| formula | space group | case | method | computed band gap [eV] |
|---|---|---|---|---|
| SnTiCa₂O₆ | Fm3̄m | - | HSEsol | 4.9 |
| Ba2OHI | P-1 | P-1 order with 57% unlike pairs | HSE06 | 4.2 |